crystal & space group & system & theory & remark & vacuum work function [eV] \\
\hline
Zr₂GaC (11-20) surface & R-3m & 8.2 Å thick film & LDA & - & 3.39 \\
ZrInSb₂ (010) surface & Amm2 & 7.9 Å thick film & HSE06 & - & 4.35 \\
PtAu₅Ag₄ (101) surface & P4/mmm & 11.3 Å thick film & r2SCAN & - & 4.63 \\
Ti2TaMn & P4/mmm & (110) surface, 4.2 Å film & rev-vdW-DF2 & - & 4.40 \\
TaOsSb & - & (110) film, about 13 Å thick (on the ordered crystal's own axes), with P for the outermost Sb & PBEsol & - & 4.23 \\
HfZr₄CN₄ (010) surface & Imm2 & 9.1 Å thick film & HSE03 & - & 2.15 \\
ZrRuRhGa (110) surface & F-43m & 6.6 Å thick film & SCAN+rVV10 & - & 4.32 \\
Co₄ZnGa₃ (11-20) surface & R-3m & 8.0 Å thick film & HSE06 & doubtful: the cells may be in different spin or electronic states, so their differences needn't come from the stated change & 4.65 \\
CaMgBi (100) surface & I4/mmm & 6.8 Å thick film & PBEsol & - & 3.62 \\
Ru2RhCo3 & P3m1 & (11-20) surface, 6.6 Å film & r2SCAN & doubtful & 4.43 \\
Hf₂MoPd (110) surface & Fm-3m & 11.5 Å thick film & PBEsol & - & 4.34 \\
ScTeSe₄ & C2/m & two-dimensional (2D) nanosheet, number of layers: 3 & mBEEF & doubtful: the cells may differ in a second way, such as a distortion that only some of them made, so their differences needn't come from the stated change & 6.16 \\
TaNbIn & I4mm & (100) surface, 3.5 Å film & r2SCAN & - & 3.56 \\
WAgCu (110) surface & I4mm & 13.5 Å thick film & SCAN+rVV10 & - & 4.55 \\
Zr₂ZnSi (010) surface & Amm2 & 3.8 Å thick film & LDA & - & 3.97 \\
La₅GaSe₄ (100) surface & I4/m & 19.2 Å thick film & HISS & - & 2.48 \\